Calculations on the (110) face of InAgS2 in Pna2_1 (10.6 Å film) with HSE06@PBE yield an electron affinity (EA) of 4.79 eV.